Computed values

Crystal & Case & Theory & Remark & Work function [eV] & Change in work function from the unmodified surface [eV] \\
\hline
initially bare Ru(10-10), after adsorbing 6.5 Br per nm² & 0.92 nm² cell & r2SCAN+rVV10 & r2SCAN+rVV10's magnetism here may be an artefact; this method missed its lab check on level shifts & 4.74 & -0.12 \\